{"compound": "AuPtSr2P2", "space_group": "#187", "method": "r²SCAN", "λ at the reflectance dip [nm]": 660, "reflectivity at the dip [%]": 32}
{"compound": "Y3AuAl3Sn2", "space_group": "P-62m", "method": "r²SCAN", "λ at the reflectance dip [nm]": 420, "reflectivity at the dip [%]": 49}
{"compound": "Y2CaSe3", "space_group": "#164", "method": "r²SCAN", "λ at the reflectance dip [nm]": 430, "reflectivity at the dip [%]": 6}
{"compound": "Zn11AgLa", "space_group": "#12", "method": "r²SCAN", "λ at the reflectance dip [nm]": 720, "reflectivity at the dip [%]": 68}
{"compound": "ZnMgYCa", "space_group": "#99", "method": "r²SCAN", "λ at the reflectance dip [nm]": 460, "reflectivity at the dip [%]": 50}
{"compound": "AgBa4P", "space_group": "#123", "method": "r²SCAN", "λ at the reflectance dip [nm]": 660, "reflectivity at the dip [%]": 18}
{"compound": "LaRhAuSn2", "space_group": "P4/nmm", "method": "r²SCAN", "λ at the reflectance dip [nm]": 400, "reflectivity at the dip [%]": 36}
{"compound": "AlInZn2Sr", "space_group": "#107", "method": "r²SCAN", "λ at the reflectance dip [nm]": 720, "reflectivity at the dip [%]": 50}
{"compound": "ordered CaIrIn1.5Ga0.5", "space_group": "#8", "method": "r²SCAN", "λ at the reflectance dip [nm]": 490, "reflectivity at the dip [%]": 47}
{"compound": "Ga2Ag3Ca", "space_group": "#191", "method": "r²SCAN", "λ at the reflectance dip [nm]": 580, "reflectivity at the dip [%]": 63}
{"compound": "Al3CuCa", "space_group": "#107", "method": "r²SCAN", "λ at the reflectance dip [nm]": 700, "reflectivity at the dip [%]": 49}
{"compound": "MgPd4In3", "space_group": "I4/mmm", "method": "r²SCAN", "λ at the reflectance dip [nm]": 410, "reflectivity at the dip [%]": 34}
{"compound": "SnCd2Li4", "space_group": "#166", "method": "r²SCAN", "λ at the reflectance dip [nm]": 510, "reflectivity at the dip [%]": 34}
{"compound": "Zn2Ni21B20", "space_group": "#139", "method": "r²SCAN", "λ at the reflectance dip [nm]": 660, "reflectivity at the dip [%]": 43}
{"compound": "TiRhPtGa", "space_group": "I-4m2", "method": "r²SCAN", "λ at the reflectance dip [nm]": 720, "reflectivity at the dip [%]": 48}
{"compound": "Zr6Ba2O13", "space_group": "#12", "method": "r²SCAN", "λ at the reflectance dip [nm]": 590, "reflectivity at the dip [%]": 11}
{"compound": "AuCu3La2", "space_group": "#69", "method": "r²SCAN", "λ at the reflectance dip [nm]": 500, "reflectivity at the dip [%]": 38}
{"compound": "NiZnSb2", "space_group": "P-3m1", "method": "r²SCAN", "λ at the reflectance dip [nm]": 440, "reflectivity at the dip [%]": 52}
{"compound": "BiPtSr", "space_group": "#187", "method": "r2SCAN+rVV10", "λ at the reflectance dip [nm]": 640, "reflectivity at the dip [%]": 32}
{"compound": "Zn4Zr3", "space_group": "#139", "method": "r²SCAN", "λ at the reflectance dip [nm]": 410, "reflectivity at the dip [%]": 48}
{"compound": "Ir2MoTi3", "space_group": "#65", "method": "r²SCAN", "λ at the reflectance dip [nm]": 390, "reflectivity at the dip [%]": 52}
{"compound": "Ir7Hf4Si6", "space_group": "#229", "method": "r²SCAN", "λ at the reflectance dip [nm]": 650, "reflectivity at the dip [%]": 46}
{"compound": "Au2PtLa3", "space_group": "#71", "method": "r²SCAN", "λ at the reflectance dip [nm]": 410, "reflectivity at the dip [%]": 22}
{"compound": "Ag3S2", "space_group": "#43", "method": "r²SCAN", "λ at the reflectance dip [nm]": 500, "reflectivity at the dip [%]": 17}
{"compound": "Ba2Pd3PtSb4", "space_group": "P-4m2", "method": "r²SCAN", "λ at the reflectance dip [nm]": 520, "reflectivity at the dip [%]": 31}
{"compound": "Ir5RuY6", "space_group": "#71", "method": "r²SCAN", "λ at the reflectance dip [nm]": 440, "reflectivity at the dip [%]": 31}
{"compound": "SnGa3Sr2", "space_group": "#69", "method": "r²SCAN", "λ at the reflectance dip [nm]": 450, "reflectivity at the dip [%]": 41}
{"compound": "AlMo3V2", "space_group": "#12", "method": "r²SCAN", "λ at the reflectance dip [nm]": 410, "reflectivity at the dip [%]": 56}
{"compound": "Ca5In4Al", "space_group": "P4/mmm", "method": "r²SCAN", "λ at the reflectance dip [nm]": 520, "reflectivity at the dip [%]": 50}
{"compound": "ZrMoP", "space_group": "P-62m", "method": "r²SCAN", "λ at the reflectance dip [nm]": 460, "reflectivity at the dip [%]": 51}
{"compound": "CoMnZrHf", "space_group": "#216", "method": "r²SCAN", "λ at the reflectance dip [nm]": 610, "reflectivity at the dip [%]": 49}
{"compound": "Pd4Sr3Ge4", "space_group": "#217", "method": "r²SCAN", "λ at the reflectance dip [nm]": 650, "reflectivity at the dip [%]": 51}